Simulation summary

Compound  Space group  Case  Theory  ΔE_sub [eV]
TaNbO5 (tantalum niobium oxide)  P2/m, monoclinic  Hf substituting for Ta, 1 in 4  r2SCAN  0.74
GeSi5N8  I-4, tetragonal  S substituting for N (next to 1 Ge and 2 Si), 1 in 16  SevenNet-l3i5 (machine-learned potential)  3.48
KLaF4 (potassium lanthanum fluoride)  Pmn2_1, orthorhombic  Na substituting for K, 1 in 4  SevenNet-l3i5 (machine-learned potential)  0.25
galena (PbS)  -  P substituting for S, 1 in 16  PBE  1.56
In3Ga2As2Sb3  Cm  Se substituting for As (next to 3 Ga and 1 In), 1 in 6  MACE-MPA-0 (machine-learned potential)  -0.20
SnSi5 (tin silicide)  I-4m2, tetragonal  Bi substituting for Sn, 1 in 5  MACE-MPA-0 (machine-learned potential)  0.82
Al2PSb  P-4m2, tetragonal  Si substituting for Sb, 1 in 8  SevenNet-l3i5 (machine-learned potential)  0.65
LaZnSbS  P4/nmm, tetragonal  Zr substituting for La, 1 in 8  PBE  1.85